{"formula": "reaction AlCpI* → Al(Cp)* + I* on Al-terminated D023-ZrAl3(110)", "xc": "rev-vdW-DF2", "Al-I distance in the transition state (breaking bond) [Å]": 3.14, "magnitude of the transition state's imaginary frequency (rigid slab) [cm-1]": 20, "net Bader charge on the adsorbate in the transition state [e]": -0.77, "zero-point correction to the forward barrier [eV]": -0.01}
{"formula": "reaction Al(Me-amd)I* → Al(Me-amd)* + I* on Al/Cu-terminated η2-CuAl(001) (axes b < c < a)", "case": "Me-amd: N,N'-dimethylacetamidinate", "xc": "rev-vdW-DF2", "remark": "the saddle has no imaginary mode on a rigid slab", "Al-I distance in the transition state (breaking bond) [Å]": 4.04, "net Bader charge on the adsorbate in the transition state [e]": -1.62, "zero-point correction to the forward barrier [eV]": -0.03}